## Ba2InNbO6 in Fm-3m, In on Ba's site, in the growth that favours it most
r²SCAN with HSE06 band edges results
defect formation enthalpy with the Fermi energy at midgap: 1.83 eV

## Ruddlesden–Popper La<sub>4</sub>Co<sub>3</sub>O<sub>10</sub> (010) surface in #14, outermost layer a half-occupied layer of O, subsurface O, pattern: 1 of 2 that end so
r2SCAN results
work function φ: 4.67 eV

## hafnium dioxide (HfO<sub>2</sub>) in #29, tantalum-hydrogen pair (Ta<sub>Hf</sub>–H<sub>i</sub>)
PBE0 results
E<sub>bind</sub> ((Ta<sub>Hf</sub>–H<sub>i</sub>) (q = +2) formed from Ta<sub>Hf</sub> (q = +1) + H<sub>i</sub> (q = +1), positive = bound): -0.15 eV
E<sub>bind</sub> ((Ta<sub>Hf</sub>–H<sub>i</sub>) (q = 0) formed from Ta<sub>Hf</sub> (q = +1) + H<sub>i</sub> (q = -1), positive = bound): 0.45 eV
E<sub>bind</sub> ((Ta<sub>Hf</sub>–H<sub>i</sub>) (q = -1) formed from Ta<sub>Hf</sub> (q = 0) + H<sub>i</sub> (q = -1), positive = bound): 0.29 eV
E<sub>bind</sub> ((Ta<sub>Hf</sub>–H<sub>i</sub>) (q = -2) formed from Ta<sub>Hf</sub> (q = -1) + H<sub>i</sub> (q = -1), positive = bound): 0.32 eV
E<sub>bind</sub> ((Ta<sub>Hf</sub>–H<sub>i</sub>) (q = -3) formed from Ta<sub>Hf</sub> (q = -2) + H<sub>i</sub> (q = -1), positive = bound): 0.49 eV

## Mg2PtSi in P63/mmc, (0001) surface, ending in Mg over PtSi
r2SCAN results
shift of the outer Mg atoms toward the vacuum, relative to the slab midplane: -0.09 Å

## Ti3TaC4 in Cmmm, (010) surface, ending in TiTaC2 over Ti2C2
r2SCAN results
work function φ: 3.85 eV

## TbIr₄B₄(110) in P4₂/n, #86, half a plane of Tb termination above B
r2SCAN results
work function φ: 3.36 eV

## Mg2SeS in R-3m, (10-11) surface, ending in half a plane of S over Mg, from the bulk band edges
HSE06 results
ionisation energy: 6.33 eV

## Bi2Cu2O2TeSe in P4mm, (101) surface, ending in Bi over O, from the bulk band edges
HSE06 results
ionisation energy: 3.96 eV

## Li<sub>5</sub>La<sub>5</sub>Si<sub>4</sub>N<sub>12</sub> (101) surface in #117, outermost layer Li, subsurface La, N, LiSi (out of LiLaSiN<sub>2</sub>) and N, from the bulk band edges
HSE06 results
E<sub>vac</sub> − E<sub>CBM</sub>: 0.64 eV

## B-tantalum(V) oxide, hydrogen on the oxygen site (H<sub>O</sub>), site 8f at 0.11 0.45 0.97
DD-RSH-CAM results
remark: further charges may be stable
emission FWHM at 300 K for hole capture in charge state 0: 0.71 eV

## LaMgNi4 in F-43m, La and Mg on each other's sites, charge: 0
r2SCAN results
energy cost of swapping two nearby atoms: 0.40 eV

## hexagonal tungsten disilicide (10-11) surface in #180, outermost layer Si, subsurface WSi, from the bulk band edges
HSE06 results
E<sub>vac</sub> − E<sub>CBM</sub>: 4.19 eV

## Al<sub>2</sub>Si<sub>2</sub>O<sub>7</sub> in #15, boron on the silicon site (B<sub>Si</sub>)
r²SCAN with HSE06 band edges results
remark: further charges may be stable
luminescence band width at 300 K for capture of an electron by the defect with charge 0: 0.82 eV

## Ba2Si5N8 in Pmn21, Si vacancy, site 2a at 0 0.6 0.47
r²SCAN with HSE06 band edges results
remark: further charges may be stable
(2+/+) double donor level above the valence band: 0.78 eV
(2+/+) double donor level below the conduction band: 3.35 eV
(+/−) transition level above the valence band: 1.14 eV
(+/−) transition level below the conduction band: 2.98 eV
(−/3−) transition level above the valence band: 2.04 eV
(−/3−) transition level below the conduction band: 2.09 eV

## BiTiTaO6 in P-31c, (10-10) surface, ending in half a plane of Bi2O4 over TiTa, from the bulk band edges
HSE06 results
ionisation energy: 5.95 eV

## Ca-Ag-Bi compound CaAgBi in #186, promethium on the calcium site (Pm<sub>Ca</sub>)
HSE06 results
remark: 4f levels left out
(+/0) donor level above the valence band: 0.13 eV
(+/0) donor level below the conduction band: 0.00 eV

## antimony tritelluride (Sb<sub>2</sub>Te<sub>3</sub>) in #12, self-trapped hole
r²SCAN+rVV10 results
remark: no self-trapped carrier was found
self-trapping energy E<sub>ST</sub>: 0.00 eV

## BiCuPdS<sub>3</sub> (bismuth copper palladium sulfide) in #19, (100) slab, outermost layer Bi, subsurface Cu, a half-occupied layer of S, Bi, 2 Pd, Cu and 6 S
r2SCAN results
mean in-plane tensile surface stress: 0.1 N/m

## Bi8Te4.5Se4.5 in R-3m, random alloy
r²SCAN+rVV10 results
average volume per atom: 32.5 A^3/atom

## CaSi(BO<sub>3</sub>)<sub>2</sub> in #148, calcium monovacancy (V<sub>Ca</sub>)
r²SCAN with HSE06 band edges results
luminescence band width at 300 K for capture of an electron by the defect with charge -1: 0.95 eV

## GaO in Imm2, (010) surface, ending in half a plane of O over Ga, from the bulk band edges
r2SCAN results
E<sub>vac</sub> − E<sub>CBM</sub>: 5.01 eV

## ordered Bi<sub>2</sub>Se<sub>0.5</sub>S<sub>2.5</sub> (201) surface in #12, outermost layer a half-occupied layer of Se, subsurface S
r²SCAN+rVV10 results
shift of the outer Se atoms toward the vacuum, relative to the slab midplane: 0.01 Å

## K<sub>3</sub>DyAs<sub>2</sub>S<sub>8</sub> (110) surface in #15, outermost layer K, subsurface As
r²SCAN+rVV10 results
shift of the outer K atoms toward the vacuum, relative to the slab midplane: -0.44 Å

## RbY(SeO<sub>3</sub>)Cl<sub>2</sub> (010) surface in #2, outermost layer O, subsurface Cl
r2SCAN results
shift of the outer O atoms toward the vacuum, relative to the slab midplane: -0.14 Å

## SrYAuSe<sub>3</sub> (strontium yttrium gold selenide) in #62, selenium monovacancy (V<sub>Se</sub>), site 4c at 0.24 0.25 0.34
r²SCAN+rVV10 with HSE06 band edges results
remark: further charges may be stable
emission FWHM at 300 K for hole capture in charge state -2: 0.35 eV

## B₆MnO₁₈Sr₆Y in P1̄, neutral vacancy on the boron sublattice, B-rich chemical potentials, position 2i, (x, y, z) = (0.38, 0.3, 0.04)
r²SCAN+U results
E<sub>form</sub>: 8.34 eV

## bismuth sulphate (Bi<sub>2</sub>(SO<sub>4</sub>)<sub>3</sub>) in #15, neutral oxygen monovacancy (V<sub>O</sub>), site 8f at 0.15 0.25 0.58, O-rich
r2SCAN results
unrelaxed defect formation energy: 2.94 eV
change in net magnetic moment: 0.0 μB

## magnesia (MgO), migration of the phosphorus interstitial, charge state +3
r2SCAN results
remark: this method missed its lab check
activation energy for 3D migration: 1.87 eV

## Ta-W compound TaW<sub>7</sub> in #123, (101) slab, outermost layer a half-occupied layer of W, subsurface TaW and, on the other side, outermost layer a half-occupied layer of W, subsurface 2 W and 2 W
r2SCAN results
mean surface energy γ: 3.91 J/m2
mean surface stress (f<sub>xx</sub> + f<sub>yy</sub>)/2 (tension positive): 2.5 N/m

## ordered Mg<sub>0.5</sub>Zn<sub>0.5</sub>Se in #31, praseodymium on the zinc site (Pr<sub>Zn</sub>)
r²SCAN+rVV10 with HSE06 band edges results
unpaired electron count excluding 4f shells at charge +1: 0.00
unpaired electron count excluding 4f shells at charge 0: 1
unpaired electron count excluding 4f shells at charge -1: 0.00

## BaSrCu<sub>2</sub>O<sub>4</sub> (barium strontium copper oxide) in #38, (100) slab, outermost layer BaCuO<sub>2</sub>, subsurface SrCuO<sub>2</sub>, from the bulk band edges
HSE06 results
E<sub>vac</sub> − E<sub>CBM</sub>: 0.91 eV

## defect-spinel aluminium sulphide (112) surface, outermost layer a half-occupied layer of AlS<sub>2</sub>, subsurface AlS<sub>2</sub> and S
r2SCAN results
surface energy γ: 0.43 J/m2